3R-GaAgO₂
functional: r2SCAN+rVV10
ΔHf: -1.47 eV atom⁻¹

PtMg₄O₆ [C2/m, No. 12]
functional: r²SCAN
ΔHf: -2.31 eV atom⁻¹

BiAc₂I₂ [R-3m, No. 166]
functional: optB86b-vdW
ΔHf: -1.29 eV atom⁻¹

Lu3Zr4Pd8 [I4/mmm]
functional: r²SCAN
ΔHf: -0.77 eV atom⁻¹

PbRbBr₃ [Pnma, No. 62]
functional: r2SCAN+rVV10
ΔHf: -1.44 eV atom⁻¹

chalcopyrite AlCuSe₂
functional: HSE06
ΔHf: -0.81 eV atom⁻¹

NdMg3 [Fm-3m]
functional: r²SCAN
ΔHf: -0.15 eV atom⁻¹

SrRhGe [Pnma]
functional: r²SCAN
ΔHf: -0.71 eV atom⁻¹

Ni₃Sc [P6₃/mmc, No. 194]
functional: r²SCAN
ΔHf: -0.40 eV atom⁻¹

BiBaO₂Cl [Cmcm, No. 63]
functional: r2SCAN+rVV10
ΔHf: -2.31 eV atom⁻¹

TiAlLiO₄ [P4₁22, No. 91]
functional: r2SCAN+rVV10
ΔHf: -3.14 eV atom⁻¹

AgPt₇Mg [P312, No. 149]
functional: PBE
ΔHf: -0.24 eV atom⁻¹